Simulation summary

m-HfO2, tantalum-silicon pair (Ta_Hf–Si_Hf), global-minimum configuration found for each charge state by r2SCAN meta-GGA (remark: the supercell may bias an open shell's anisotropy; not checked against measurements) -> lowest principal value of the elastic dipole (positive if it expands the crystal) (charge 0) -8.3 eV, middle principal value of the elastic dipole (positive if it expands the crystal) (charge 0) -0.3 eV, highest principal value of the elastic dipole (positive if it expands the crystal) (charge 0) 1.6 eV